NiIr3Si2 (space group P-4m2, #115), neutral V_Ni center, 24-atom cell, from the pure elements by AM05 (remark: doubtful: it includes the strain energy of another functional's geometry) => formation energy 1.82 eV
Ti4MoC4N (space group R-3m), neutral N interstitial, 40-atom cell, from the pure elements by PET-MAD-S 1.6 (machine-learned potential) => formation energy 3.10 eV
ZnScMg2 (space group F-43m, #216), neutral Sc_Mg center (next to 4 Mg and 4 Zn), 32-atom cell, from the pure elements by DFT-HSE06 (remark: doubtful: it includes the strain energy of another functional's geometry) => formation energy -0.16 eV
Co2Sc (space group Fd-3m, #227), neutral Sc_Co center, 24-atom cell, Sc-rich by BEEF-vdW => formation energy 0.71 eV
SrPd2SiAs (space group I4mm), neutral As vacancy, 25-atom cell, from the pure elements by DFT-r2SCAN => formation energy 2.14 eV
PdBaP (space group P2_13, #198), neutral Pd_P center, 24-atom cell, from the pure elements by r2SCAN+SOC (remark: doubtful: it includes the strain energy of another functional's geometry) => formation energy 1.98 eV
Ni3PdGeSi3 (space group R3, #146), neutral Pd_Ni center, 32-atom cell, from the pure elements by DFT-r2SCAN => formation energy 0.15 eV
Co7Zr4Ge3Si3 (space group R3m, #160), neutral Si_Co center (6-fold site), 34-atom cell, from the pure elements by r2SCAN+rVV10 (remark: doubtful: it includes the strain energy of another functional's geometry) => formation energy 2.79 eV
Nb6NiAu (space group Pm-3), neutral Nb vacancy, 32-atom cell, from the pure elements by GAM (remark: doubtful: it includes the strain energy of another functional's geometry) => formation energy 3.24 eV
Ga4NPAs2 (space group P-4m2, #115), neutral N_i center, 32-atom cell, from the pure elements by PET-OMat-S (machine-learned potential) => formation energy 0.48 eV
MnAg3P2O8 (space group P-1, #2), neutral V_O center (site 1 of 4), 42-atom cell, from the pure elements by DFT-HSE06 => formation energy 4.04 eV
In4Zn3La2Mg (space group P-4m2, #115), neutral In_Zn center (4-fold site), 30-atom cell, from the pure elements by DFT-r2SCAN => formation energy -0.31 eV
HfPdZn4 (space group P6/mmm), neutral N interstitial, 36-atom cell, from the pure elements by DFT-PBEsol => formation energy -0.58 eV
NbHfPb2O6 (space group I4mm, #107), neutral V_O center (site 2 of 3), 30-atom cell, from the pure elements by DFT (LDA) (remark: doubtful: it includes the strain energy of another functional's geometry) => formation energy 5.66 eV
ZnPd5 (space group P-62m, #189), neutral V_Pd center (next to 9 Pd and 3 Zn), 36-atom cell, Pd-rich by DFT-HSE06 (remark: doubtful: it includes the strain energy of another functional's geometry) => formation energy 1.00 eV
Tl3Ca (space group Pm-3m, #221), neutral Tl_Ca center, 32-atom cell, Ca-rich by DFT-PBEsol => formation energy 1.80 eV